Computed values

monoclinic Ge3C5 (Cm, monoclinic) by TASK → hole mass (harmonic mean over directions) 0.419 m_e
orthorhombic CuAsSe2 (Pna21, orthorhombic) by GGA-PBEsol → hole mass (harmonic mean over directions) 1.009 m_e, shear modulus (Hill average) 14.66 GPa, Young's modulus (Hill average) 39.25 GPa, Poisson's ratio (Hill average) 0.339, longitudinal speed of sound in a polycrystal 3.279 km/s